## Fe₂Co₃Cu₃ in P4mm
EAM (force field) results
compression modulus: 136 GPa

## Mo
AM05 results
compression modulus: 283 GPa
experiment: bulk modulus = 261 GPa (293 K)

## L12 MnPt3 in Pm-3m
rev-vdW-DF2 results
compression modulus: 233 GPa

## Fe₃CoPt₃ in Cm
PET-OMat-S (machine-learned potential) results
compression modulus: 152 GPa

## SiC in R-3m
GFN1-xTB (tight binding) results
compression modulus: 197 GPa
experiment: SiC (β, F-43m): bulk modulus = 220 GPa

## ordered Hf₀.₅Zr₀.₅N in P6̄m2
PET-OMAD-S (machine-learned potential) results
compression modulus: 236 GPa

## InAlN2 in P3m1
DFT (PBEsol) results
compression modulus: 162 GPa

## Sr₂BiH in P4/mmm
DFT (PBE) results
remark: doubtful: differences from other cells or methods may come from unequal k-meshes, smearings or other settings
compression modulus: 29 GPa

## Hf₂ZrCrN₄ in Pmm2
MACE-MPA-0 (machine-learned potential) results
compression modulus: 237 GPa

## InBSb2 in P3m1
PET-OMat-S (machine-learned potential) results
compression modulus: 48 GPa

## β-Na₃SbS₄
MACE-MPA-0+D3(BJ) (machine-learned potential) results
compression modulus: 29 GPa

## NbSnC₂ in R3m
PET-OMAD-S (machine-learned potential) results
compression modulus: 158 GPa

## NbMoB₄ in Pmmm
MACE-MPA-0 (machine-learned potential) results
compression modulus: 268 GPa

## ordered PbS₀.₂₅Se₀.₂₅Te₀.₅ in P2/m
DFT (PBE) results
compression modulus: 44 GPa

## Sc₃SnN in Pm3̄m
PET-OMat-S (machine-learned potential) results
compression modulus: 103 GPa

## Mg₂LaTe₃F in P6̄m2
PET-MAD-S 1.6 (machine-learned potential) results
compression modulus: 56 GPa

## Fe₃PdPt₃Ni₅ in Pmmm
MACE-MPA-0 (machine-learned potential) results
compression modulus: 209 GPa

## FePb₂ in P4₂/mnm
PET-OMat-S (machine-learned potential) results
compression modulus: 75 GPa

## K₂TiWO₆ in P4/mmm
PET-OMat-S (machine-learned potential) results
compression modulus: 154 GPa

## KIn2CSb in P4mm
PET-OMat-S (machine-learned potential) results
compression modulus: 24 GPa

## chalcopyrite CdSnAs₂
DFT (PBEsol) results
compression modulus: 55 GPa

## Cd4S3Se in P3m1
SevenNet-l3i5 (machine-learned potential) results
compression modulus: 51 GPa

## LiBiCl₆ in R3̄
DFT (PBEsol) results
compression modulus: 15 GPa

## W4Mo3 in Fmm2
EAM (force field) results
compression modulus: 293 GPa

## PbSi₃C₄ in Amm2
PET-MAD-S 1.6 (machine-learned potential) results
compression modulus: 169 GPa

## TiSiC₂ in P3m1
MACE-MPA-0 (machine-learned potential) results
compression modulus: 156 GPa

## Sc₂Ge₂S₅ in P3̄m1
DFT-LDA results
compression modulus: 54 GPa

## L12 Ni₃Ge in Pm3̄m
vdW-DF2 results
compression modulus: 157 GPa

## ordered Mg₀.₇₅Zn₀.₂₅O in P4/mmm
DFT-LDA results
remark: doubtful
compression modulus: 177 GPa

## K2PdC2 in P-3m1
DFT (PBE) results
compression modulus: 35 GPa

## GeSSe in I212121
DFT-LDA results
remark: doubtful: it relaxed to a cell whose proportions differ from the given one's by over 8%
compression modulus: 26 GPa

## ordered In₀.₅Sc₀.₅N in P3m1
r2SCAN meta-GGA results
compression modulus: 136 GPa